First-principles data

Compound	Symmetry	Case	Theory	Remark	Work function φ [eV]
La$_{5}$Ag$_{4}$	C2/m	(010) surface, film thickness 4.0 Å	r2SCAN	-	2.67
CaAu$_{2}$AgAl$_{2}$	P-3m1	(10-10) surface, film thickness 7.7 Å	r2SCAN+SOC	-	4.24
Y5GaAl4	P4/mmm	(101) surface, 10.5 Å film	r2SCAN	-	3.44
Zr$_{6}$GeBi$_{2}$	P-62m	(10-10) surface, film thickness 6.6 Å	HISS	-	3.68
LaRu2Ge2	I4/mmm	(100) surface, 6.4 Å film	WC	-	3.79
CoPt$_{3}$	P4/mmm	(110) surface, film thickness 3.8 Å	LDA	-	5.72
SrLa5Au6	Cmmm	(100) surface, 7.9 Å film	SG4	-	2.69
Y$_{3}$ScIn$_{4}$	P4/mmm	(110) surface, film thickness 5.1 Å	PBEsol	-	3.51
Ca2MgPt2	Immm	(100) surface, 6.4 Å film	PBEsol	-	3.62
Nb$_{2}$S	P4/nmm	(100) surface, film thickness 5.0 Å	LDA	-	3.82
VFeSb	P6$_{3}$/mmc	(11-20) surface, film thickness 8.7 Å	r2SCAN+rVV10	doubtful: the result may owe much to the strain of another method's geometry	4.41
ZrInSn	Cmcm	(001) surface, film thickness 4.2 Å	LDA	-	4.29
SbSeO	-	Te substituting for Sb in a sheet, 1 in 10	r2SCAN	-	4.93
MgCoZn$_{12}$	C2/m	(100) surface, film thickness 10.4 Å	HSE06	-	4.09
Cu$_{2}$Al	I4$_{1}$/amd	(001) surface, film thickness 5.6 Å	r2SCAN+D3(BJ)-ATM	-	4.43
Mg$_{2}$ZrIr$_{3}$	Cmmm	(010) surface, film thickness 20.1 Å	BEEF-vdW	-	4.64